First-principles data

Mg3Sn2SiN6 (space group P31m) was studied in PBE+D3, where its energy of mixing ΔE_mix (reference states: MgSnN2 and MgSiN2, both in space group P3m1) equals -35.09 meV/atom.